DFT results

When ScGa3O6 (scandium gallium oxide) (No. 146) is calculated with MACE-MPA-0 (machine-learned potential), the bulk modulus is 141 GPa.
We ran GGA-PBEsol on W2MoSi6 (C222) and found that its bulk modulus is 233 GPa.
When ordered Mg0.5Zn0.5I2 (No. 10) is calculated with PET-OMAD-S+D3(BJ) (machine-learned potential), the bulk modulus is 27 GPa.
We ran MACE-MPA-0 (machine-learned potential) on SrPdPt4 intermetallic (No. 187) and found that its bulk modulus is 148 GPa.
We ran MACE-MPA-0 (machine-learned potential) on KEuAu2Al2 intermetallic (No. 8) and found that its bulk modulus is 36 GPa.
When BaAl2TiO6 (barium aluminum titanium oxide) (No. 148) is calculated with MACE-MPA-0 (machine-learned potential), the bulk modulus is 104 GPa.
We ran GGA-PBEsol on Cd2ZrTiO6 (cadmium zirconium titanium oxide) (No. 146) and found that its bulk modulus is 147 GPa.
When ZnO (F-43m) is calculated with PET-OMat-S (machine-learned potential), the bulk modulus is 128 GPa. Measurements on ZnO (wurtzite, P63mc) find a bulk modulus of 139 GPa (low-temperature limit).
When Mg3Sn (P63/mmc) is calculated with GGA-PBEsol, the bulk modulus is 44 GPa.
We ran PET-OMAD-S (machine-learned potential) on Zr5C2N3 (No. 166) and found that its bulk modulus is 230 GPa.
We ran EAM (force field) on CuAl5 intermetallic (No. 65) and found that its bulk modulus is 148 GPa.
When L12 Ag3Au is calculated with PET-MAD-S 1.6 (machine-learned potential), the bulk modulus is 95 GPa.
We ran WC on rock-salt ZrN (No. 225) and found that its bulk modulus is 269 GPa. Experimentally, it has a bulk modulus of 249 GPa (cubic rocksalt).
We ran PET-OMat-S (machine-learned potential) on Zr2Ti3MoN6 (Cm) and found that its bulk modulus is 251 GPa.
When CaMg2I6 (calcium magnesium iodide) (No. 12) is calculated with MACE-MPA-0+D3(BJ) (machine-learned potential), the bulk modulus is 16 GPa.
We ran PET-MAD-S 1.6 (machine-learned potential) on ordered SnTe0.25Se0.75 (No. 221) and found that its bulk modulus is 46 GPa.